Relaxed structures from a DFT study of tricarbonyl(2,3-dimethylbutadiene)ruthenium adsorbed on hydroxylated anatase TiO2(001), with 4.7 terminal OH per nm²

They can include metastable forms and reference structures, such as a clean host or a free molecule. Learned potentials proposed many of the starting structures, and made any amorphous part.

A slab (C9H22O81RuTi36), relaxed in r2SCAN+rVV10 with the first 63 atoms held:
149
Lattice="11.3252 0 0 0 11.3252 0 0 0 33" pbc="T T F"
H 8.209 0.358 5
H 1.219 0.565 5.51
H 5.074 3.08 5.616
O 7.602 0.597 5.709
H 11.316 2.146 5.725
O 0.296 0.587 5.818
O 3.492 0.589 5.821
H 3.692 1.567 5.768
H 7.426 2.144 5.76
O 11.254 3.138 5.788
O 4.137 3.077 5.883
O 7.269 3.125 5.881
O 0.017 5.879 6.621
O 3.733 5.895 6.627
O 7.56 5.909 6.598
O 11.28 9.149 6.622
O 3.805 9.166 6.598
O 7.571 9.197 6.658
Ti 11.31 4.165 7.205
Ti 3.755 10.856 7.22
Ti 7.536 10.867 7.233
Ti 3.772 4.221 7.28
Ti 7.527 4.213 7.252
Ti 11.322 10.812 7.269
Ti -0.001 7.499 7.414
Ti 3.772 7.538 7.405
Ti 7.549 7.511 7.417
O 9.453 11.131 7.65
O 5.666 11.151 7.643
O 1.909 3.917 7.657
O 9.411 4.004 7.693
O 5.644 4.198 7.778
O 5.663 7.532 7.775
O 9.434 7.519 7.785
O 1.884 7.566 7.78
O 1.871 10.9 7.752
O 3.765 3.738 9.233
O 7.541 3.722 9.218
O 11.323 3.737 9.187
O 7.551 11.246 9.197
O 11.315 11.25 9.237
O 3.781 11.277 9.204
O 3.774 7.502 9.328
O 7.546 7.479 9.333
O 11.324 7.494 9.337
Ti 1.874 3.714 9.639
Ti 9.431 3.734 9.633
Ti 5.655 11.305 9.639
Ti 9.438 11.298 9.65
Ti 5.659 3.75 9.663
Ti 1.887 7.501 9.727
Ti 5.658 7.518 9.728
Ti 9.437 7.51 9.728
Ti 1.89 11.271 9.658
O 1.877 1.839 10.058
O 5.665 1.846 10.059
O 9.434 1.844 10.06
O 1.883 5.615 10.093
O 5.657 5.631 10.125
O 9.435 5.617 10.103
O 1.894 9.389 10.119
O 5.66 9.404 10.093
O 9.427 9.398 10.096
O 5.649 11.285 11.602
O 9.433 11.296 11.637
O 1.871 3.722 11.671
O 5.666 3.722 11.694
O 9.437 3.724 11.678
O 1.888 7.512 11.673
O 5.66 7.517 11.699
O 9.431 7.509 11.688
O 1.893 11.295 11.656
Ti 1.891 9.413 12.042
Ti 5.657 9.408 12.032
Ti 9.427 9.414 12.031
Ti 5.655 1.826 12.078
Ti 1.888 1.861 12.103
Ti 9.431 1.864 12.097
Ti 1.881 5.611 12.096
Ti 5.667 5.587 12.124
Ti 9.437 5.6 12.125
O 3.773 9.414 12.444
O 7.543 9.411 12.43
O 11.323 9.396 12.423
O 3.764 1.848 12.531
O 7.552 1.822 12.508
O 11.319 1.805 12.544
O 0 5.601 12.538
O 3.777 5.616 12.529
O 7.543 5.615 12.571
O 5.667 1.398 13.963
O 1.894 6.021 13.995
O 1.881 9.421 13.995
O 9.433 9.424 13.974
O 5.661 9.47 13.983
O 1.885 1.715 14.091
O 9.416 1.709 14.091
O 5.633 5.786 14.114
O 9.456 5.854 14.069
Ti 11.319 9.414 14.334
Ti 3.778 9.432 14.368
Ti 7.54 9.402 14.355
Ti 0.008 1.438 14.509
Ti 3.793 1.416 14.509
Ti 7.542 1.39 14.474
Ti 0.012 6.093 14.51
Ti 3.772 6.096 14.483
Ti 7.559 6.045 14.551
O 3.798 7.772 15.118
O 7.552 7.76 15.117
O 11.299 7.796 15.14
O 7.611 11.057 15.136
O 11.299 11.094 15.103
O 3.721 11.064 15.164
O 4.114 2.506 15.879
O 7.13 2.514 15.87
O 3.425 4.971 15.909
O 0.235 5.05 15.925
O 11.296 2.513 16.008
H 3.873 3.476 15.958
H 0.109 4.059 16.012
H 7.51 4.051 16.04
O 7.611 5.041 15.993
H 6.176 2.526 16.086
H 2.491 4.975 16.182
H 10.675 2.227 16.695
H 9.589 7.429 17.145
O 5.956 9.409 17.147
H 11.138 8.768 17.401
O 9.339 1.122 17.58
H 8.17 6.684 17.883
C 6.814 9.661 17.868
C 8.866 0.222 18.123
C 9.175 7.053 18.08
H 0.335 10.221 18.279
H 9.782 6.194 18.383
C 0.018 9.182 18.385
H 0.863 8.626 18.803
Ru 8.2 10.077 19.117
C 9.166 8.072 19.176
C 10.174 9.071 19.317
H 7.251 7.466 19.938
C 8.092 8.122 20.131
C 9.997 10.011 20.39
H 10.678 10.855 20.405
C 7.125 11.014 20.395
O 6.516 0.228 21.198
H 8.305 8.272 21.182
H 9.705 9.664 21.373

A slab (C9H22O81RuTi36), relaxed in r2SCAN+rVV10 with the first 63 atoms held:
149
Lattice="11.3252 0 0 0 11.3252 0 0 0 33" pbc="T T F"
H 8.209 0.358 5
H 1.219 0.565 5.51
H 5.074 3.08 5.616
O 7.602 0.597 5.709
H 11.316 2.146 5.725
O 0.296 0.587 5.818
O 3.492 0.589 5.821
H 3.692 1.567 5.768
H 7.426 2.144 5.76
O 11.254 3.138 5.788
O 4.137 3.077 5.883
O 7.269 3.125 5.881
O 0.017 5.879 6.621
O 3.733 5.895 6.627
O 7.56 5.909 6.598
O 11.28 9.149 6.622
O 3.805 9.166 6.598
O 7.571 9.197 6.658
Ti 11.31 4.165 7.205
Ti 3.755 10.856 7.22
Ti 7.536 10.867 7.233
Ti 3.772 4.221 7.28
Ti 7.527 4.213 7.252
Ti 11.322 10.812 7.269
Ti -0.001 7.499 7.414
Ti 3.772 7.538 7.405
Ti 7.549 7.511 7.417
O 9.453 11.131 7.65
O 5.666 11.151 7.643
O 1.909 3.917 7.657
O 9.411 4.004 7.693
O 5.644 4.198 7.778
O 5.663 7.532 7.775
O 9.434 7.519 7.785
O 1.884 7.566 7.78
O 1.871 10.9 7.752
O 3.765 3.738 9.233
O 7.541 3.722 9.218
O 11.323 3.737 9.187
O 7.551 11.246 9.197
O 11.315 11.25 9.237
O 3.781 11.277 9.204
O 3.774 7.502 9.328
O 7.546 7.479 9.333
O 11.324 7.494 9.337
Ti 1.874 3.714 9.639
Ti 9.431 3.734 9.633
Ti 5.655 11.305 9.639
Ti 9.438 11.298 9.65
Ti 5.659 3.75 9.663
Ti 1.887 7.501 9.727
Ti 5.658 7.518 9.728
Ti 9.437 7.51 9.728
Ti 1.89 11.271 9.658
O 1.877 1.839 10.058
O 5.665 1.846 10.059
O 9.434 1.844 10.06
O 1.883 5.615 10.093
O 5.657 5.631 10.125
O 9.435 5.617 10.103
O 1.894 9.389 10.119
O 5.66 9.404 10.093
O 9.427 9.398 10.096
O 5.647 11.285 11.602
O 9.432 11.296 11.637
O 1.868 3.722 11.671
O 5.664 3.722 11.694
O 9.435 3.724 11.678
O 1.886 7.512 11.673
O 5.658 7.517 11.699
O 9.429 7.509 11.688
O 1.89 11.295 11.656
Ti 1.889 9.413 12.042
Ti 5.655 9.408 12.031
Ti 9.425 9.414 12.031
Ti 5.653 1.826 12.078
Ti 1.886 1.861 12.103
Ti 9.43 1.864 12.097
Ti 1.879 5.611 12.096
Ti 5.665 5.587 12.124
Ti 9.435 5.6 12.125
O 3.771 9.414 12.444
O 7.541 9.41 12.43
O 11.321 9.396 12.424
O 3.762 1.848 12.531
O 7.55 1.822 12.508
O 11.317 1.805 12.544
O 3.775 5.616 12.529
O 11.323 5.601 12.539
O 7.541 5.615 12.571
O 5.665 1.398 13.963
O 1.892 6.02 13.996
O 1.879 9.42 13.995
O 9.432 9.423 13.974
O 5.659 9.47 13.982
O 1.883 1.716 14.092
O 9.414 1.708 14.091
O 5.631 5.786 14.113
O 9.454 5.857 14.069
Ti 11.317 9.414 14.335
Ti 3.776 9.432 14.368
Ti 7.538 9.402 14.354
Ti 0.006 1.438 14.51
Ti 3.791 1.417 14.509
Ti 7.539 1.39 14.474
Ti 0.01 6.093 14.512
Ti 3.77 6.096 14.483
Ti 7.557 6.045 14.55
O 3.796 7.771 15.117
O 7.548 7.76 15.118
O 11.296 7.796 15.143
O 7.609 11.056 15.135
O 11.297 11.094 15.103
O 3.718 11.065 15.163
O 4.114 2.506 15.879
O 7.127 2.514 15.869
O 0.23 5.05 15.926
O 3.425 4.971 15.91
O 11.292 2.512 16.009
H 3.873 3.476 15.959
H 7.507 4.049 16.037
H 0.104 4.059 16.013
O 7.609 5.039 15.991
H 6.173 2.526 16.084
H 2.492 4.976 16.185
H 10.671 2.225 16.695
O 5.904 9.427 17.13
H 9.51 7.423 17.17
H 11.061 8.76 17.422
O 9.326 1.114 17.574
H 8.078 6.696 17.901
C 6.757 9.683 17.856
C 8.83 0.227 18.118
C 9.085 7.056 18.104
H 0.281 10.198 18.31
H 9.681 6.193 18.417
C 11.269 9.165 18.41
H 0.778 8.591 18.828
Ru 8.134 10.097 19.115
C 9.077 8.082 19.194
C 10.095 9.071 19.336
H 7.149 7.501 19.944
C 7.996 8.15 20.139
C 9.92 10.018 20.403
H 10.609 10.856 20.419
C 7.057 11.057 20.374
O 6.446 0.285 21.166
H 8.201 8.303 21.191
H 9.616 9.68 21.386
